Simulation summary

| Compound | Symmetry | Case | Method | Remark | Formation enthalpy [eV] |
|---|---|---|---|---|---|
| AsB₃N₂ | P3m1 | neutral N vacancy defect (VN) (site 3 of 4), 48-atom cell, from the pure elements | SOGGA | doubtful: it includes the strain energy of another functional's geometry | 5.68 |
| Al₃IrSc₄ | Pmmm | neutral Sc antisite on the Ir site (ScIr), 32-atom cell, from the pure elements | DFT-HSE06 | doubtful: it includes the strain energy of another functional's geometry | 3.34 |
| Zn6S5Se | C222 | neutral S vacancy (site 1 of 3), 24-atom cell, from the pure elements | PET-OMAD-S+D3(BJ) (machine-learned potential) | - | 3.89 |
| Ca₄Cu₃Zn | Pmm2 | neutral Zn vacancy defect (VZn), 32-atom cell, from the pure elements | DFT-HSE06 | doubtful: it includes the strain energy of another functional's geometry | 0.72 |
| RbAu3Si | R3 | neutral Kr interstitial, 35-atom cell, from the pure elements | PET-MAD-S 1.6+D3(BJ) (machine-learned potential) | - | 2.30 |
| Ru₂Ti₃ | P4/mmm | neutral Ru antisite on the Ti site (RuTi) (site 2 of 4), 40-atom cell, Ru-rich | DFT-PBEsol | - | -1.93 |
| SnSi7Ge8 | P3m1 | neutral Sn-on-Si antisite (site 1 of 3), 32-atom cell, from the pure elements | rev-vdW-DF2 | doubtful: it includes the strain energy of another functional's geometry | 0.38 |
| Al₈Cu₂IrRu | C222 | neutral Cu antisite on the Al site (CuAl) (next to 11 Al, 2 Cu and 2 Ru), 36-atom cell, from the pure elements | rev-vdW-DF2 | doubtful: it includes the strain energy of another functional's geometry | 0.92 |
| Pb7SnS4Se4 | P2/m | neutral Se vacancy, 32-atom cell, from the pure elements | DFT (LDA) | doubtful: it includes the strain energy of another functional's geometry | 2.41 |
| HfNW | P3m1 | neutral Hf vacancy defect (VHf), 27-atom cell, from the pure elements | rev-vdW-DF2 | doubtful: it includes the strain energy of another functional's geometry | 3.28 |
| AlGa₅P₂Sb₄ | P1 | neutral Ga vacancy defect (VGa) (site 1 of 3), 24-atom cell, from the pure elements | SCAN | doubtful: it includes the strain energy of another functional's geometry | 2.55 |
| Cd₃SeTe₂ | Cm | neutral Se vacancy defect (VSe) (site 2 of 2), 36-atom cell, from the pure elements | DFT-HSE06 | doubtful: it includes the strain energy of another functional's geometry | 3.16 |
| La₄Pd₃Pt | Pmm2 | neutral Pd antisite on the Pt site (PdPt), 32-atom cell, from the pure elements | DFT-HSE06 | doubtful: it includes the strain energy of another functional's geometry | 0.68 |
| HgMoO₄ | C2/c | neutral Mo antisite on the Hg site (MoHg), 24-atom cell, from the pure elements | DFT-r2SCAN | doubtful | -0.69 |
| ordered W₁.₅Mo₀.₅C | P2/m | neutral C vacancy defect (VC) (site 3 of 4), 36-atom cell, from the pure elements | DFT-r2SCAN | - | 0.71 |
| ordered Mg₀.₅Cd₀.₅S₀.₅Se₀.₅ | Cm | neutral interstitial Cd (Cdᵢ), 36-atom cell, from the pure elements | MACE-MPA-0 (machine-learned potential) | - | 2.19 |